| compound | case | method | remark | result |
|---|---|---|---|---|
| bare (0001)-oriented ruthenium surface | surface Ru atom (bonded to 9 Ru, and to C and S of the adsorbate; 0.2 Å above the adsorbate-free surface's top heavy atom) beside reacted thiophene (rearranged), surface coverage 0.99 nm⁻² | r2SCAN+rVV10 | other products may be lower | shortest Ru-Ru bond distance 2.66 Å; Ru-Ru bond length (max) 2.83 Å; ruthenium–carbon bond distance to the adsorbate 2.05 Å; ruthenium–sulfur bond distance to the adsorbate 2.35 Å |
| methylated amorphous SiO2 with 2.8 Si-CH3/nm² and 1.4 OH/nm² (model of SiOCH) | butanal adsorbed, supercell area 1.45 nm², p_gas = 10 Pa | transition-state theory on r2SCAN+rVV10 | not checked against measurements; one patch of a glass that a learned potential made; the slab may have a lower form | log10 θeq of the intact molecule at 250 °C, neglecting reactions -5.9 |
| low-density amorphous InGaZnO4 (5.53 g/cm³) | O atom (bonded to 2 Ga and 1 Zn at 1.86 to 1.96 Å), no defects, quench #4 | r2SCAN with semicore states | such values missed their lab check; a learned potential made the glass | C_Q(¹⁷O) 5.59 MHz |
| polar orthorhombic Pca21 phase of ZrO2 in which yttrium replaces 6.25% of the cations, filling consecutive cation planes normal to c one at a time, and 1.56% of the oxygen atoms are removed for charge balance | uniform P → −P switching, polar ↔ spacer layer conversion, unstressed Zr30Y2O63 cell | DFT-r2SCAN | not checked against measurements | polarization reversal barrier 28.9 meV per formula unit; energy of the switched state relative to the initial state, with the dopant sites unchanged 13.4 meV per formula unit; spontaneous polarization Ps (half the switched charge along c) 43.8 μC cm⁻² |